Formula & Symmetry & System & Theory & Remark & Result \\
\hline
scandium & P6$_{3}$/mmc, No. 194 & 1/3[-12-10](10-10) slip & PBEsol on r2SCAN geometries & not checked against measurements & unstable stacking fault energy γ$_{usf}$ with relaxation only normal to the slip plane 232 mJ/m² \\
aluminum oxide & R-3c, No. 167 & 1/3[01-1-1](01-12) slip, slip between atomic layers separated by 1.35 Å & PBEsol on r2SCAN geometries & not checked against measurements & unstable stacking fault energy γ$_{usf}$ with relaxation only normal to the slip plane 4261 mJ/m² \\
beryllia & P6$_{3}$mc, No. 186 & 1/3[-12-10](10-10) slip, interplanar spacing at the slip plane 1.51 Å, 3% compressive strain normal to the slip plane, work against the constant normal stress included & LDA on r2SCAN geometries & not checked against measurements & unstable stacking fault energy γ$_{usf}$ with in-plane relaxation also allowed 3076 mJ/m² \\
boron arsenide & F-43m, No. 216 & 1/6[11-2](111) slip, glide-set plane neighbouring an intrinsic fault, as for twin growth & PBEsol on r2SCAN geometries & not checked against measurements & γ$_{us}$ (normal relaxation only, referenced to perfect crystal) 2397 mJ/m²; total fault energy after complete slip with respect to the perfect lattice (normal relaxation only) 5.9 mJ/m² \\
ZrB2 & P6/mmm & slip by [0001] on (11-20), between atomic planes 1.58 Å apart & PBEsol on r2SCAN geometries & not checked against measurements & unstable stacking fault energy γ$_{usf}$ with in-plane relaxation also allowed 3576 mJ/m² \\
platinum dialuminide & Fm-3m, No. 225 & 1/2[110](001) slip, slip between atomic layers separated by 1.48 Å & LDA on r2SCAN geometries & not checked against measurements & unstable stacking fault energy γ$_{usf}$ with relaxation only normal to the slip plane 2104 mJ/m² \\
Ru & P63/mmc & slip by 1/3[-12-10] on (10-11) & RPBE on r2SCAN geometries & not checked against measurements & unstable stacking fault energy γ$_{usf}$ with in-plane relaxation also allowed 1401 mJ/m² \\
zinc & P6$_{3}$/mmc, No. 194 & 1/3[2-1-10](0001) slip & LDA on r2SCAN geometries & not checked against measurements & unstable stacking fault energy γ$_{usf}$ with in-plane relaxation also allowed 160 mJ/m² \\
lead(II) sulfide & Fm-3m, No. 225 & 1/2[1-10](111) slip & PBEsol on r2SCAN geometries & not checked against measurements; the crystal is soft or unstable, so it depends on the cell's height & unstable stacking fault energy γ$_{usf}$ with relaxation only normal to the slip plane 619 mJ/m² \\
indium(III) arsenide & F-43m, No. 216 & 1/2[1-10](111) slip, slip between the closely spaced atomic planes (glide set) & LDA on r2SCAN geometries & not checked against measurements & unstable stacking fault energy γ$_{usf}$ with in-plane relaxation also allowed 1093 mJ/m² \\
tantalum metal & Im-3m, No. 229 & 1/2[1-11](110) slip, ε$_{zz}$ = +3% (z ∥ plane normal), enthalpy at the corresponding fixed σ$_{zz}$ & DFT (r2SCAN) & not checked against measurements & unstable stacking fault energy γ$_{usf}$ with relaxation only normal to the slip plane 652 mJ/m²; normalized displacement at the GSFE curve maximum, with atoms relaxed only normal to the fault plane 0.5; ideal shear strength (atoms relaxed only normal to the slip plane) 7.13 GPa \\
gallium(III) arsenide & P6$_{3}$mc, No. 186 & 1/3[-1-123](11-22) slip, slip between atomic layers separated by 1.28 Å & LDA on r2SCAN geometries & not checked against measurements & unstable stacking fault energy γ$_{usf}$ with relaxation only normal to the slip plane 1808 mJ/m² \\
gallium antimonide & F-43m, No. 216 & 1/2[1-10](111) slip, shuffle plane, p-type with a carrier density of 10×10²⁰ cm⁻³ & HSE06 on r2SCAN geometries & not checked against measurements; the cell has little or no gap & unstable stacking fault energy γ$_{usf}$ with in-plane relaxation also allowed 972 mJ/m² \\
Ge & Fd-3m & slip by 1/6[11-2] on (111), in the glide set, with 2×10²⁰ free electrons per cm³ & DFT (r2SCAN) & not checked against measurements & unstable stacking fault energy γ$_{usf}$ with relaxation only normal to the slip plane 1685 mJ/m²; normalized displacement at the GSFE curve maximum, with atoms relaxed only normal to the fault plane 0.5; ideal shear strength (atoms relaxed only normal to the slip plane) 23.90 GPa; generalised stacking fault energy at complete slip, with relaxation restricted to the normal direction 77.6 mJ/m² \\
nickel disilicide & Fm-3m, No. 225 & [100](001) slip, glide-plane interlayer distance 1.39 Å, stretched 3% perpendicular to the slip plane, enthalpy at that constant normal stress & PBEsol on r2SCAN geometries & not checked against measurements & unstable stacking fault energy γ$_{usf}$ with in-plane relaxation also allowed 1405 mJ/m² \\
silicon & Fd-3m, No. 227 & 1/6[11-2](111) slip, glide set, free-electron concentration of 10×10²⁰ cm⁻³ & DFT (r2SCAN) & not checked against measurements & unstable stacking fault energy γ$_{usf}$ with relaxation only normal to the slip plane 1929 mJ/m²; normalized displacement at the GSFE curve maximum, with atoms relaxed only normal to the fault plane 0.5; ideal shear strength (atoms relaxed only normal to the slip plane) 29.31 GPa; generalised stacking fault energy at complete slip, with relaxation restricted to the normal direction 66.2 mJ/m² \\
cobalt aluminide & Pm-3m, No. 221 & [001](110) slip, normal strain of −3% across the plane (negative = compressive), σ$_{⊥}$ held at the resulting value and its work included & RPBE on r2SCAN geometries & not checked against measurements & unstable stacking fault energy γ$_{usf}$ with relaxation only normal to the slip plane 2199 mJ/m² \\
CuZn & Pm-3m, No. 221 & 1/2[11-1](112) slip & DFT (r2SCAN) & not checked against measurements & unstable stacking fault energy γ$_{usf}$ with relaxation only normal to the slip plane 478 mJ/m²; normalized displacement at the GSFE curve maximum, with atoms relaxed only normal to the fault plane 0.5; ideal shear strength (atoms relaxed only normal to the slip plane) 6.00 GPa; generalised stacking fault energy at complete slip, with relaxation restricted to the normal direction 134 mJ/m² \\
vanadium & Im-3m, No. 229 & 1/2[11-1](112) slip & DFT (r2SCAN) & not checked against measurements; a lower, probably false magnetic state was set aside & unstable stacking fault energy γ$_{usf}$ with relaxation only normal to the slip plane 827 mJ/m²; normalized displacement at the GSFE curve maximum, with atoms relaxed only normal to the fault plane 0.5 \\
beryllium telluride & F-43m, No. 216 & 1/2[1-10](111) slip, shuffle set & LDA on r2SCAN geometries & not checked against measurements & unstable stacking fault energy γ$_{usf}$ with in-plane relaxation also allowed 1045 mJ/m² \\
zinc telluride & F-43m, No. 216 & 1/2[1-10](111) slip, shuffle set, n = 10×10²⁰ cm⁻³ & PBEsol on r2SCAN geometries & not checked against measurements & unstable stacking fault energy γ$_{usf}$ with relaxation only normal to the slip plane 495 mJ/m² \\
SiC & F-43m & slip by 1/6[11-2] on (111), in the glide set, with 2×10²⁰ free holes per cm³ & HSE06 on r2SCAN geometries & not checked against measurements & unstable stacking fault energy γ$_{usf}$ with relaxation only normal to the slip plane 2978 mJ/m²; generalised stacking fault energy at complete slip, with relaxation restricted to the normal direction 3.2 mJ/m² \\
aluminum antimonide & F-43m, No. 216 & 1/2[1-10](111) slip, shuffle set & PBEsol on r2SCAN geometries & not checked against measurements & unstable stacking fault energy γ$_{usf}$ with in-plane relaxation also allowed 733 mJ/m² \\
cadmium selenide & F-43m, No. 216 & 1/2[1-10](111) slip, shuffle set & PBEsol on r2SCAN geometries & not checked against measurements & unstable stacking fault energy γ$_{usf}$ with relaxation only normal to the slip plane 472 mJ/m² \\
rhodium aluminide & Pm-3m, No. 221 & 1/2[1-11](110) slip, normal strain of −3% across the plane (negative = compressive), σ$_{⊥}$ held at the resulting value and its work included & PBEsol on r2SCAN geometries & not checked against measurements; the energy rises all the way to the end & unstable stacking fault energy γ$_{usf}$ with relaxation only normal to the slip plane 1634 mJ/m² \\
indium(III) phosphide & P6$_{3}$mc, No. 186 & 1/3[1-100](0001) slip, slip between the closely spaced atomic planes (glide set) & HSE06 on r2SCAN geometries & not checked against measurements & unstable stacking fault energy γ$_{usf}$ with relaxation only normal to the slip plane 1109 mJ/m²; generalised stacking fault energy at complete slip, with relaxation restricted to the normal direction -6.3 mJ/m² \\
aluminium phosphide & F-43m, No. 216 & 1/2[1-10](111) slip, shuffle set & LDA on r2SCAN geometries & not checked against measurements & unstable stacking fault energy γ$_{usf}$ with in-plane relaxation also allowed 1058 mJ/m² \\
Hf & P63/mmc & slip by 1/3[2-1-10] on (0001) & LDA on r2SCAN geometries & not checked against measurements & unstable stacking fault energy γ$_{usf}$ with relaxation only normal to the slip plane 596 mJ/m² \\
NiGe & Pnma & slip by [010] on (001), between atomic planes 1.00 Å apart, axes b < a < c & PBEsol on r2SCAN geometries & not checked against measurements & unstable stacking fault energy γ$_{usf}$ with in-plane relaxation also allowed 1160 mJ/m² \\
niobium arsenide & I4$_{1}$md, No. 109 & [100](010) slip, slip between atomic layers separated by 1.73 Å & RPBE on r2SCAN geometries & not checked against measurements & unstable stacking fault energy γ$_{usf}$ with relaxation only normal to the slip plane 2091 mJ/m² \\
aluminum & Fm-3m, No. 225 & 1/6[11-2](111) slip, ε$_{zz}$ = +3% (z ∥ plane normal), enthalpy at the corresponding fixed σ$_{zz}$ & LDA on r2SCAN geometries & not checked against measurements & unstable stacking fault energy γ$_{usf}$ with relaxation only normal to the slip plane 132 mJ/m²; generalised stacking fault energy at complete slip, with relaxation restricted to the normal direction 107 mJ/m² \\
CdS & P63mc & slip by 1/3[-12-10] on (10-10), between atomic planes 1.20 Å apart, between its closer planes & DFT (r2SCAN) & not checked against measurements & unstable stacking fault energy γ$_{usf}$ with in-plane relaxation also allowed 919 mJ/m²; normalized displacement at the GSFE curve maximum, with sideways relaxation also allowed 0.5 \\